First-principles data

Hf2O in P-3m1 / DFT (r2SCAN) / ΔHf -1.9 eV/atom
tetragonal strontium manganese iron oxide (Sr2MnFeO6) in #123 / DFT (r2SCAN) / highest magnetic moment on any atom 3.12 μ_B / saturation magnetization 0.00 T / absolute value of the spin polarization at EF 0.0 % / ferromagnetic stabilization energy relative to the lowest competing magnetic order -5 meV per magnetic atom
tetragonal calcium cobalt nitride (CaCoN) in #131 / r2SCAN+rVV10 / volume 15 Å³ per atom
Si: the Si(001) surface with 4 N and 2 H added, structure 8160f4 / DFT (r2SCAN) / energy difference ΔE with respect to the starting configuration -0.65 eV
orthorhombic tungsten nickel phosphide (WNiP) in #62, (210) face / learned potential, on a structure that it relaxed and DFT didn't / C adsorption energy from a machine-learned potential (structure relaxed with the same potential) 2.52 eV / O adsorption energy from a machine-learned potential (structure relaxed with the same potential) -0.56 eV / difference in adsorption energies Ead(C) − Ead(O) predicted by an ML potential on its own relaxed structures 3.08 eV
ScNi3H in Pm-3m, (111) surface, no spin / r2SCAN+rVV10 / surface formation energy 1.7 J/m2
orthorhombic tungsten molybdenum selenide (W2MoSe6) in #63 / r2SCAN+rVV10 / net magnetic moment μ 0.0 μB/atom
trigonal SrBiSbO6 in #149 / r2SCAN+rVV10 / net magnetic moment μ 0.0 μB/atom
tetragonal cesium sodium telluride (CsNaTe) in #129, hydrogen interstitial defect (H_i) / r2SCAN+rVV10, against HSE06's band edges / deepest defect energy level (above the VBM or below the CBM, whichever is closer) 1.42 eV / position of the defect's donor level below E_CBM 1.42 eV / acceptor level of interstitial hydrogen above the valence-band maximum 1.47 eV
orthorhombic Ni3OsIr2Pt2 intermetallic in #25 / DFT (r2SCAN) / ΔHf 0.0 eV/atom
orthorhombic calcium gallium iodide (CaGaI3) in #63 / r2SCAN+rVV10 / calculated minimum vertical gap between the valence and conduction bands 3.59 eV
SrNiSi in Pnma / DFT (r2SCAN) / volume 23 Å³ per atom